DFT results

[rev-vdW-DF2] solid Re(C5HMe4)O3 (C5HMe4 has SMILES Cc1c(C)c(C)[cH-]c1C), molecular crystal, space group P21/c: density = 2.512 g/cm³, lattice constant along the unique axis = 6.004 Å, lowest optical phonon wavenumber at Γ = 19 cm-1
[rev-vdW-DF2] solid Ni(C12H15N2Si)2 (C12H15N2Si has SMILES C[Si](C)(C)[N-]c1cccc2cccnc12), C2/c molecular crystal with 4 formula units in the primitive unit cell: density = 1.315 g/cm³, lattice constant along the unique axis = 14.972 Å
[PBEsol] amorphous phase of Ni36Al54C10, melt-quench model (remark: some light atoms bonded to each other; not fully relaxed; a learned potential made the glass): density = 4.86 g/cm³
[r2SCAN+rVV10] tetragonal (P42/nmc) HfO2 co-doped with 3.12 at.% Si and 3.12 at.% Ce (cation basis), σ = 0, single SQS configuration, Hf30SiCeO64 (remark: the tetragonal cell is distorted, and is tetragonal only on average): density = 10.193 g/cm³, effective polar phonon frequency = 251 cm-1
[PBEsol] Co (P63/mmc), randomly placed interstitial N atoms, 12.0 per 100 lattice sites, begun with parallel moments: density = 9.07 g/cm³, volume change from the perfect crystal with as many sites (uncertain by 0.5 points or more) = 7.3 %
[PBEsol] Ru (P63/mmc), randomly placed Re atoms on Ru sites, 6.2 per 100 lattice sites: density = 13.3 g/cm³, volume change from the perfect crystal with as many sites (uncertain by 0.5 points or more) = 0.5 %
[rev-vdW-DF2] solid C4ClF10Sb (SMILES FC(F)(F)[C](F)(F)[Sb]([Cl])[C](F)(F)C(F)(F)F), P21/c molecular crystal with 4 formula units in the primitive unit cell (remark: the crystal's bond lengths may be wrong, to judge by measurements): density = 2.750 g/cm³, lattice constant along the unique axis = 10.640 Å, lowest optical phonon wavenumber at Γ = 16 cm-1
[rev-vdW-DF2] solid Sn(C5H8NS2)(tBu)2Cl (C5H8NS2 has SMILES S=C([S-])N1CCCC1), ordered representation of a disordered molecular crystal, in space group P21/c, primitive cell containing 8 formula units: density = 1.562 g/cm³, lattice constant along the unique axis = 24.965 Å